r-BS; PBEsol on HSE06 bands + SOC; one-third of the trace of the electron mobility tensor at room temperature: 157.3 cm²/(V s); basal-plane electron mobility at room temperature: 194.7 cm²/(V s); electron mobility along the c axis at room temperature: 82.40 cm²/(V s); μ<sub>h</sub> (300 K, directional average): 164.4 cm²/(V s); basal-plane μ<sub>p</sub> at room temperature: 91.20 cm²/(V s)
Al<sub>3</sub>Ga<sub>2</sub>P<sub>3</sub>Sb<sub>2</sub> (R3m, #160); r2SCAN meta-GGA; cell length a: 4.058 Å; length of lattice vector c: 49.91 Å; density ρ: 3.898 g/cm3; mean nearest-neighbour distance: 2.437 Å